Hg3GeO4 (space group P1); r2SCAN+rVV10; E_form: -0.88 eV per atom
PtMgLiGe (space group F-43m); PBEsol; E_form: -0.63 eV per atom
Ti4MgN5 (space group C2/m); r²SCAN; E_form: -1.81 eV per atom
DyKTe2 (space group R-3m); r²SCAN; E_form: -1.67 eV per atom
Co7Fe (space group Fm-3m); revTPSS; E_form: 0.01 eV per atom
CsZnScS3 (space group Cmcm); r²SCAN; E_form: -1.68 eV per atom
Ti4InS8 (space group F-43m); r²SCAN; E_form: -1.44 eV per atom
VTe2 (space group P-6m2); r2SCAN+rVV10; E_form: -0.41 eV per atom
breyite (CaSiO3) (space group P-1); r²SCAN; E_form: -3.26 eV per atom; vs experiment: formation enthalpy -1635 kJ/mol, or -3.389 eV/atom (triclinic)
Cu2Ir4B3 (space group Amm2); r²SCAN; E_form: -0.21 eV per atom
AlMnCu2Se4 (space group I-4); r²SCAN; E_form: -0.66 eV per atom
Ni7Si3 (space group C2/m); r²SCAN; E_form: -0.46 eV per atom